rev-vdW-DF2 run on NbIr2Cu, slab model of the (100) surface, ~8 Å slab cut parallel to {110} of the tetragonal parent structure, with Ag occupying the outermost Cu sites finished: work function φ = 4.9 eV
HISS run on MoNi2Zn, slab model of the (110) surface, ~7 Å thick finished: work function φ = 4.4 eV